Computed values

SevenNet-0 (machine-learned potential) predicts that a neutral Si vacancy defect (site 1 of 5) in Ge7Si5 (Cm, no. 8) (36-atom supercell, Si-rich conditions) has a defect formation energy of 1.4 eV.

DFT (PBEsol) predicts that a neutral Ge vacancy (site 4 of 5) in Ge5Si7 (P3m1) (36-atom cell, Si-rich) has a defect formation energy of 3.1 eV.

DFT (PBE) gives a neutral O vacancy (next to 2 Ru) in Sr2TiRuO6 (P4/mmm) (30-atom cell, from the pure elements) a defect formation energy of 4.0 eV.

DFT (r2SCAN) gives a neutral Cu vacancy defect (site 1 of 6) in Cu6SeS5 (P3m1, no. 156) (vs. pure elements, 36 atoms/cell) a defect formation energy of 0.5 eV.

DFT (LDA) gives a neutral As vacancy in In2AlP2As (P3m1) (24-atom cell, from the pure elements) (remark: doubtful: it includes the strain energy of another functional's geometry) a defect formation energy of 2.5 eV.

PET-OMAD-S+D3(BJ) (machine-learned potential) predicts that neutral antisite As on the P sublattice (next to 2 Al and 2 In) in In5AlP2As4 (Pm, no. 6) (vs. pure elements, 24 atoms/cell) has a defect formation energy of 0.1 eV.

SCAN gives neutral antisite As on the Sb sublattice (next to 4 Ga) in Ga2AlAsSb2 (Imm2, no. 44) (vs. pure elements, 30 atoms/cell) (remark: doubtful: it includes the strain energy of another functional's geometry) a defect formation energy of -0.4 eV.

DFT (LDA) predicts that a neutral P vacancy defect (site 2 of 5) in GaAl4P5 (Cm, no. 8) (vs. pure elements, 30 atoms/cell) (remark: doubtful: it includes the strain energy of another functional's geometry) has a defect formation energy of 3.8 eV.

DFT (PBE) predicts that neutral antisite P on the Ga sublattice in Ga4P3N (P-43m, no. 215) (vs. pure elements, 32 atoms/cell) has a defect formation energy of 1.2 eV.

DFT (LDA) predicts that a neutral Si-on-Sn antisite (site 2 of 3) in Si2GeSn (Cm) (36-atom cell, from the pure elements) has a defect formation energy of -0.2 eV.

DFT (PBE) gives a neutral O vacancy defect (site 5 of 6) in HfZr3O8 (Pmm2, no. 25) (vs. pure elements, 24 atoms/cell) a defect formation energy of 6.0 eV.

r2SCAN+rVV10 gives a neutral Ti vacancy in δ-TiH2 (Fm-3m) (48-atom cell, Ti-rich) (remark: doubtful: it includes the strain energy of another functional's geometry) a defect formation energy of 2.3 eV.